According to r2SCAN+rVV10//rev-vdW-DF2, HCOOH on Rh(111) in the presence of preadsorbed acac (1.9 ligands/nm²) (1.57 nm² cell, acac: acetylacetonate) (remark: the same calculation in rev-vdW-DF2 missed its lab check on clean surfaces; the slab's lower magnetic state isn't used) has an adsorption energy E_ads (negative = bound) of -1.01 eV.